| Crystal | Space group | Case | Functional | Remark | Result |
|---|---|---|---|---|---|
| tetragonal CrPd5P | P4/mmm | - | DFT-PBEsol | - | density of states within about 0.4 eV of the Fermi energy 0.702 states/eV per atom; spin polarization ratio near the Fermi energy 72.12 %; largest single-site spin moment (m_max) 3.123 μB |
| HfCuZn | P-6m2 | neutral Cu-on-Hf antisite, 36-atom cell | hybrid DFT (HSE06) | - | density of states within about 0.4 eV of the Fermi energy 0.541 states/eV per atom |
| La2AuAl7 | P4mm | neutral Au vacancy, 40-atom cell | DFT-PBEsol | - | density of states within about 0.4 eV of the Fermi energy 0.387 states/eV per atom |
| C38-type MnAlGe | - | Ni_Al defect, 1 in 8 | DFT (LDA) | - | density of states within about 0.4 eV of the Fermi energy 0.557 states/eV per atom; spin polarization ratio near the Fermi energy -13.71 %; net magnetic moment of the simulation cell (spin only) 15.09 μB; largest single-site spin moment (m_max) 1.959 μB |
| TaTi2SiC4 | P3m1 | B substituting for C (next to 3 Si and 1 Ta), 1 in 16 | TASK | - | density of states within about 0.4 eV of the Fermi energy 0.214 states/eV per atom |
| hexagonal ScAg2Al3 | P6/mmm | - | DFT-PBEsol | - | density of states within about 0.4 eV of the Fermi energy 0.325 states/eV per atom |
| orthorhombic Ba2Au3Ga4Ge | C222 | Si_Ga defect (site 2 of 3), 1 in 12 | r²SCAN+SOC | - | density of states within about 0.4 eV of the Fermi energy 0.443 states/eV per atom |
| monoclinic ordered TaWS1.5Se2.5 | Pm | - | rVV10 | - | density of states within about 0.4 eV of the Fermi energy 0.401 states/eV per atom |
| La4As3Se | P2/c | neutral As-on-Se antisite, 32-atom cell | DFT (r2SCAN) | - | density of states within about 0.4 eV of the Fermi energy 0.244 states/eV per atom |
| tetragonal SrNiSi | P4/nmm | - | AM05 | - | density of states within about 0.4 eV of the Fermi energy 0.667 states/eV per atom |
| orthorhombic Ca10InHg5 | Cmmm | close pair | r²SCAN+SOC | - | density of states within about 0.4 eV of the Fermi energy 0.799 states/eV per atom |
| trigonal U2SbN2 | P-3m1 | - | DFT (LDA) | - | density of states within about 0.4 eV of the Fermi energy 1.918 states/eV per atom; spin polarization ratio near the Fermi energy 50.25 %; largest single-site spin moment (m_max) 0.985 μB |
| La4AuBr5 | C2/m | Te substituting for Br (site 2 of 3), 1 in 15 | hybrid DFT (HSE06) | - | density of states within about 0.4 eV of the Fermi energy 0.335 states/eV per atom |
| orthorhombic Zr3MoW | Cmcm | - | SOGGA | - | density of states within about 0.4 eV of the Fermi energy 1.419 states/eV per atom |
| tetragonal Pd2Au | I4/mmm | Va_Pd[0] defect, 27-atom cell | DFT (r2SCAN) | - | density of states within about 0.4 eV of the Fermi energy 1.136 states/eV per atom |
| Ru4FeAl5 | P4/mmm | neutral Al-on-Ru antisite (8-fold site), 40-atom cell | DFT-PBEsol | doubtful | density of states within about 0.4 eV of the Fermi energy 0.682 states/eV per atom; net magnetic moment of the simulation cell (spin only) 5.265 μB |
| hexagonal MgCu2 | P6_3/mmc | Va_Mg[0] defect, 36-atom cell | DFT (r2SCAN) | - | density of states within about 0.4 eV of the Fermi energy 0.369 states/eV per atom |
| Lu4NiGa12 | Im-3m | Zr substituting for Lu, 1 in 8 | DFT (r2SCAN) | - | density of states within about 0.4 eV of the Fermi energy 0.261 states/eV per atom |
| monoclinic MnCoFe4Pt2Pd2Ni2 | Pm | - | DFT (r2SCAN) | - | density of states within about 0.4 eV of the Fermi energy 0.705 states/eV per atom; spin polarization ratio near the Fermi energy -56.33 %; largest single-site spin moment (m_max) 3.673 μB |
| tetragonal VTaO4 | I-4m2 | Cd_V defect, 1 in 5 | DFT-PBEsol | - | density of states within about 0.4 eV of the Fermi energy 0.365 states/eV per atom; spin polarization ratio near the Fermi energy 90.50 %; net magnetic moment of the simulation cell (spin only) 6.838 μB; largest single-site spin moment (m_max) 1.356 μB |
| orthorhombic WP2 | Cmc2_1 | Se_P defect (4-fold site), 1 in 24 | hybrid DFT (HSE06) | - | density of states within about 0.4 eV of the Fermi energy 0.106 states/eV per atom |
| rhombohedral CuInTe2 | R3m | - | DFT (r2SCAN) | - | density of states within about 0.4 eV of the Fermi energy 0.126 states/eV per atom |
| rhombohedral Co2AgAl4 | R3m | - | DFT-PBEsol | - | density of states within about 0.4 eV of the Fermi energy 0.672 states/eV per atom; spin polarization ratio near the Fermi energy -28.36 %; largest single-site spin moment (m_max) 0.926 μB |
| monoclinic ordered SnSi2.5Ge1.5C2 | Cm | P_Ge defect (next to 4 Si), 16.7% P | HISS | - | density of states within about 0.4 eV of the Fermi energy 0.099 states/eV per atom |